DFT results

orthorhombic Cs₂UO₄ (space group No. 65), +2% [100] uniaxial strain by SG4 -> strain energy 0.502 meV per atom, uniaxial stress σ (positive in tension) 0.377 GPa
monoclinic Ir₂Pt₂Cu₃ (space group No. 12) by hybrid DFT (HSE06) -> mean atomic volume 14 Å3/atom
tetragonal Ca₂Ir₄ZnSi₃ (space group No. 115) by DFT (r2SCAN) -> average DOS within approximately ±0.2 eV of the Fermi level 0.299 states/eV per atom, G_VRH 58.62 GPa, E_Hill 157.0 GPa, C11 244.6 GPa, C12 110.0 GPa, C13 129.8 GPa
monoclinic Mn₈P₂Sb₅As (space group No. 8) by DFT-LDA -> magnetic moment per atom 0.9 μ_B/atom
tetragonal Ba₃ZnAs₂O (space group No. 123), at 1 GPa by GLLB-SC -> computed lowest direct band-gap energy E_dir 1.621 eV
hexagonal KTaSe₂ (space group No. 194) by DFT (r2SCAN) -> crystal density 6.936 g/cm^3, mean nearest-neighbour distance 2.773 Å, lattice constant a 3.584 Å, lattice parameter c 16.27 Å, average distance from the Ta site to its 6 nearest neighbors 2.629 Å
orthorhombic Au₂CdPbS₄ (space group No. 31) by DFT (r2SCAN) -> crystal density 6.957 g/cm^3, mean nearest-neighbour distance 2.422 Å, lattice constant a 7.330 Å, cell length b 7.290 Å, lattice parameter c 7.520 Å, average distance from the Pb site to its 4 nearest neighbors 2.835 Å
tetragonal LaCoGa₅ (space group No. 123) by MACE-MPA-0 (machine-learned potential) -> compression modulus 74 GPa
tetragonal Ca₂CrO₃Br (space group No. 129) by rVV10 (remark: not the ground state; without LO-TO splitting) -> highest optical phonon frequency at Γ 690 cm⁻¹
tetragonal Mg₄Sc₅Ni (space group No. 123), -1% [001] uniaxial strain by DFT (r2SCAN) -> lattice constant a 3.234 Å, lattice parameter c 20.85 Å, crystal density 2.900 g/cm^3, mean nearest-neighbour distance 3.043 Å, shortest Sc nearest-neighbour distance 2.727 Å, maximum first-shell Sc–neighbour separation r_max 3.238 Å
orthorhombic Sc₆Ru₃Ir₂ (space group No. 71) by DFT (PBEsol) -> mean atomic volume 17 Å3/atom
FeCoRuGe (space group P3m1), P3m1 order with 67% unlike pairs by DFT (r2SCAN) -> mean atomic volume 13 Å3/atom